Simulation summary

LiAlSe₂O₈ (C2/m) was studied in SevenNet-0 (machine-learned potential), where its formation energy per atom equals -1.35 eV/atom.